Computed values

formula  case  method  remark  relative energy with respect to the wurtzite phase [meV per formula unit]
cubic (B1) AlN with 2.08% cation-site Ca and 2.08% anion-site O substitution  stress-free, one quasi-random Al47CaN47O cell  HSE06 on r2SCAN+rVV10 geometries  the same calculation in r2SCAN+rVV10 missed its lab check  302.9